crystal & symmetry & method & result \\
\hline
Rb$_4$TlCl$_5$ & I4/m & r2SCAN+rVV10 & elastic constant (C11) 42.4 GPa; elastic constant (C12) 11.8 GPa; elastic constant (C13) 5.3 GPa; elastic constant (C33) 48.6 GPa; elastic constant (C44) 3.8 GPa; elastic constant (C66) 10.2 GPa \\
(NH4)2In2B2P4O16(OH)2 & P-1 & r2SCAN meta-GGA & elastic constant (C24) -5.1 GPa; elastic constant (C25) -0.6 GPa; elastic constant (C26) -6.4 GPa; elastic constant (C34) -14.2 GPa; elastic constant (C35) 11.0 GPa; elastic constant (C36) -10.5 GPa \\